Calculated properties

We ran r²SCAN on an O atom (bonded to 2 In and 1 Zn at 1.93 to 2.14 Å) in InGaZnO4 (amorphous, quench rate = 3 K/ps) (non-defective cell, melt-quench realization 5) (remark: such values missed their lab check; a learned potential made the glass) and found that its C_Q(¹⁷O) is 4.24 MHz and its quadrupole asymmetry parameter η is 0.33. When an O atom (in C9H17HfN2O3; bonded to 2 O) of the adsorbed product of the step O-Hf(C5H5)(NMe2)2* + O3 → O-Hf(NMe2)2(C5H5O3)* (earlier: HfCp(NMe2)3 binds at O-H and loses NMe2 as HNMe2) on (101)-oriented α-cristobalite SiO2 with a single-silanol surface concentration of 4.9 × 10¹⁴ cm⁻² (adsorbate coverage of 0.61 per nm²) is calculated with r²SCAN on r²SCAN+rVV10 geometries (remark: the product may have lower forms; less sure, as electrons probably drifted into a level that the hole pulls down), the atoms-in-molecules (AIM) charge on O with the core vacancy present and its charge counted is 0.02 e and the Bader electrons gained by the adsorbate upon core-hole creation (overestimates the charge transfer) is 0.09.